First-principles data

orthorhombic ordered GaP0.75As0.25 [Cmc2_1], silicon-on-arsenic substitution, 1 in every 4 substituted by DFT-HSE06 -> substitution energy 2.04 eV
monoclinic ordered ZnS0.75Se0.25 [Cm], iodine-on-sulfur substitution (site 1 of 6), 1 in every 12 substituted by r2SCAN+D3(BJ) (remark: doubtful: the cell, or its vacuum, may be too small for this result) -> calculated largest eigenvalue gap in the neighborhood of the Fermi level 1.631 eV
tetragonal IrPt4Ni5 [P4/mmm] by PET-OMat-S (machine-learned potential) -> frequency of the lowest Γ-point optical mode (negative values denote imaginary frequencies) 45.52 cm-1
BaB2PbO6 [R-3], H substituting for O, 1 in 24 by DFT-HSE06 -> unit-cell edge length a 5.126 Å, lattice parameter c 18.18 Å, mean shortest interatomic distance from the doping site 1.244 Å, volumetric strain based on volume per atom 0.767 %
rhombohedral Pt3NiS8 [R-3m] by r2SCAN+D3(BJ) -> mean atomic volume 19.1 Å³/atom
triclinic Pd7Cu4In [P-1] by DFT-r2SCAN -> mean atomic volume 14.3 Å³/atom
Sr2CdTeO6 [C2/m] by DFT-PBEsol -> bulk elastic modulus 123 GPa
tetragonal Co2AgCu [I4/mmm] by DFT-PBEsol -> C12 190.3 GPa, C13 137.8 GPa, C33 226.5 GPa, C44 83.82 GPa, largest single-site spin moment (m_max) 1.743 μB, Poisson's ratio from the Hill-averaged bulk and shear moduli 0.367